Calculated properties

| Compound | Symmetry | Method | Electron effective mass in the ab plane [m₀] | Effective mass of electrons along the crystallographic c axis [m₀] |
|---|---|---|---|---|
| Ac2TeSe2 | P-3m1 | r²SCAN+rVV10 | 0.50 | 0.38 |